Computed values

We ran r2SCAN meta-GGA on Mo₃VTe₂Se₆ (Pm) (remark: doubtful: it includes the strain energy of another functional's geometry) and found that its ΔHf is -0.61 eV/atom.

We ran r2SCAN+D4 on the neutral Va_In defect in ZnBiInS₄ (Imma) (periodic cell with 28 atoms) and found that its calculated maximum gap around the Fermi energy is 1.159 eV and its calculated electronic gap between occupied and empty levels is 0.000 eV.

When Rb₄OBr₂ (I4/mmm) is calculated with optPBE-vdW, the calculated minimum direct band gap is 0.387 eV.

When Rh2In2Sn (P4/mbm) is calculated with DFT (PBEsol) (remark: without LO-TO splitting), the highest phonon wavenumber at q = 0 (without LO–TO splitting) is 204 cm^-1.

We ran DFT (PBEsol) on Ba₃Pd₂PtMn₃Ga₃ (Cm) and found that its V/N is 23.5 A^3/atom.

When the Cl_Se defect (site 2 of 2) in In₅Se₆ (C2/m) (doped with 5.56% chlorine) is calculated with r2SCAN+SOC, the D(E) averaged from about 0.4 eV below to about 0.4 eV above EF is 0.197 states/eV per atom.

When a (001)-oriented AuAl surface (P4/nmm) (slab thickness = 10.5 Å) is calculated with DFT (PBEsol), the WF is 4.25 eV.

We ran DFT-LDA on V₆GeAs (Pm3̄) (remark: doubtful: it includes the strain energy of another functional's geometry) and found that its ΔH_mix relative to V₃Ge (Pm3̄n) and V₃As (Pm3̄n) is -3.162 meV per atom.

When the neutral Va_Pt defect in Mg₃Y₃Pt₂Cu (P31m) (periodic cell with 27 atoms) is calculated with DFT (PBEsol), the D(E) averaged from about 0.4 eV below to about 0.4 eV above EF is 0.728 states/eV per atom.

When the neutral Ti_Ta defect in Ti₂TaAg₃Al₆ (I4mm) (periodic cell with 48 atoms) is calculated with DFT (PBEsol), the D(E) averaged from about 0.4 eV below to about 0.4 eV above EF is 0.658 states/eV per atom.

When NbTi₂Te₆ (C2/m) is calculated with HSE06 hybrid DFT, the D(E) averaged from about 0.4 eV below to about 0.4 eV above EF is 0.425 states/eV per atom.

We ran DFT (PBEsol) on the neutral Va_S defect (site 2 of 4) in Hg₂Zn₅S₄Se₃ (Cm) (42-atom simulation cell, with respect to the elemental phases) and found that its E_form is 3.68 eV.

We ran HSEsol+SOC on the (001) surface of Sc2IrO6 (P42/mnm) (4.7 Å film) and found that its WF is 4.05 eV.

We ran TM on a neutral Mg interstitial in MgZr6Bi2 (P31m) (27-atom cell) and found that its D(E) averaged from about 0.4 eV below to about 0.4 eV above EF is 0.786 states/eV per atom.

We ran r2SCAN+rVV10 on the Zn_Ga defect (site 3 of 4) in InGa₄P₄As (Cm) (substituted fraction x = 1/12) and found that its energy of substitution is 0.95 eV.

We ran HSE06 hybrid DFT on the (010) surface of V6Mo2Mn (C2/m) (8.5 Å film) and found that its calculated energy gap is 0.00 eV.

When VMoNi₈ (P4/m) is calculated with DFT-LDA (remark: doubtful: it includes the strain energy of another functional's geometry), the ΔHf is -0.15 eV/atom.

When the neutral Inᵢ defect in InGa₅Al₂N₈ (P4̄2m) (periodic cell with 32 atoms) is calculated with DFT (PBEsol), the calculated maximum gap around the Fermi energy is 1.151 eV and the calculated electronic gap between occupied and empty levels is 0.000 eV.

When a (100)-oriented MnAuO₃ surface (P2₁/m) (slab thickness = 13.3 Å) is calculated with HSE06 hybrid DFT (remark: not the ground state), the net magnetic moment μ is 0.67 μ_B/atom.

We ran DFT (PBEsol) on the S_Br defect in LiBr (P4₂/mnm) (substituted fraction x = 1/16) and found that its total magnetization of the cell is 0.998 μ_B and its largest on-site spin moment is 0.481 μ_B.

When a (001)-oriented KAuI₄ surface (P2₁/c) (slab thickness = 6.8 Å) is calculated with HSE06 hybrid DFT, the calculated energy gap is 1.51 eV.

When the neutral S_Te defect in a sheet of Bi₂STeI₂ (periodic cell with 36 atoms) is calculated with r2SCAN meta-GGA (remark: doubtful), the IP is 6.42 eV.

We ran v2-sregTM on Hf₃AlC₂ MAX phase (P6₃/mmc) and found that its D(E) averaged from about 0.4 eV below to about 0.4 eV above EF is 0.246 states/eV per atom.

When a (100)-oriented Cd₃SSeTe surface (Imm2) (slab thickness = 8.7 Å) is calculated with DFT (PBEsol), the calculated minimum direct band gap is 1.176 eV.